crystal  space group  case  functional  remark  result  expt.
TaMoS2Te2  P-6m2  neutral tellurium on the tantalum site (Te_Ta), calculated in a cell of 24 atoms  PBE+D3(BJ)  doubtful  density of states within about 0.4 eV of the Fermi level 0.384 states/eV per atom  -
Co3Ni2  C2/m  (001) face, slab thickness = 11.6 Å  r²SCAN  -  density of states within about 0.2 eV of the Fermi level 0.885 states/eV per atom; spin polarisation near the Fermi level -72.50 %; largest spin moment on one atom 1.981 μB  -
LaMnAs  P4/nmm  (100) face, slab thickness = 6.0 Å  PBE  doubtful: it includes the strain energy of another functional's geometry  surface energy 0.93 J/m2  -
TaNb2C3  I4/mmm  -  PBE  -  density of states within about 0.2 eV of the Fermi level 0.306 states/eV per atom  -
CdHg3I8  P-42m  neutral I vacancy (next to 1 Cd and 1 Hg), 24-atom cell  PBE+D3(BJ)  doubtful: a reported test of magnetic order or of stability may not show what is said of it  mean outward shift of the defect site's first shell of neighbours 0.502 Å; largest shift of a host atom 2.027 Å  -
SiGe  Pmma  -  PBEsol  -  theoretical smallest direct gap 0.492 eV  -
MgZnGa4O8  F-43m  -  PBE+D3  doubtful: it includes the strain energy of another functional's geometry  energy of mixing from ZnGa2O4 and MgGa2O4 in the Fd-3m structure -1.347 meV/atom  -
LaNiZnSi  Cmmm  (100) face, slab thickness = 10.4 Å  PBEsol  -  density of states within about 0.2 eV of the Fermi level 0.625 states/eV per atom  -
InAs  -  (110) film, approximately 13 Å thick  HSE06  -  ionization energy 5.23 eV  -
BiIn2SbTe6  Cm  sheet, 1L  HSE06  doubtful: the step to a band edge, which was taken from another method's bands, may not hold here  theoretical band gap 0.32 eV  -
GaS  R3m  sheet, 4-layer  PBE+D3(BJ)  -  electron affinity 3.98 eV  -
RuIr2NiSi8  P2/m  -  PBEsol  doubtful: it includes the strain energy of another functional's geometry  formation energy -0.48 eV/atom  -
MgZnSe2  P4/mmm  (110) surface, 13.6 Å film  r²SCAN  doubtful  density of states within about 0.2 eV of the Fermi level 0.051 states/eV per atom  -
Ba2MnO3  C2/c  (001) face, slab thickness = 19.0 Å  PBE  not the ground state  largest spin moment on one atom 3.680 μB  -
Hf3W3C5N  P31m  -  optB86b-vdW  doubtful: it includes the strain energy of another functional's geometry  energy of mixing from HfWN2 and HfWC2 in the P-6m2 structure -34.35 meV/atom  -
Al2SeS  P-6m2  P substituting for Se, 1 in 18  PBE+D3(BJ)  -  net spin moment of the cell 1 μB; largest spin moment on one atom 0.168 μB  -
TlIn3S4  I-42m  -  PET-OMat-S (machine-learned potential)  -  highest zone-centre vibration of the computed cell 301.5 cm⁻¹  -
K2MgH2F2  I4/mmm  (001) face, slab thickness = 13.3 Å  HSE06@PBE  -  theoretical band gap 4.45 eV  -
NaBiO2  P2_1/m  (001) face, slab thickness = 12.9 Å  PBE  doubtful: the cells may differ in a second way, such as a distortion that only some of them made, so their differences needn't come from the stated change  mean distance to the nearest neighbour 2.241 Å; distance between the film's outermost nuclei 8.015 Å; shortest distance between two atoms 2.112 Å  -
Ge2Sn3SiN8  Pm  -  PBEsol  doubtful  hole mass (harmonic mean over directions) 3.394 m_e  -
In6Te5S  Cm  -  PBE+D3(BJ)  -  theoretical band gap 0.30 eV  -
alpha-GeSe  Pnma  -  HSE06@PBE  -  theoretical band gap 1.14 eV  band gap 1.1 eV (orthorhombic, indirect)
CrB4  Pnnm  (010) surface, 8.2 Å film  PBEsol  -  work function 5.95 eV  -
Sn2GeSi  C2/m  (001) face, film thickness: 7.5 Å, termination: H  PBE+D3  -  ionization energy 4.84 eV  -